DFT (r2SCAN) predicts that the phosphorus-nitrogen pair (P_N–Nᵢ) in wurtzite gallium nitride (charge +1, C1 symmetry, local vibrational mode: the 2nd highest of 6 found about its light atoms) (remark: may lie within the host's longitudinal optical band) has an angle of the motion from the c axis (for the defect's N) of 45 degrees.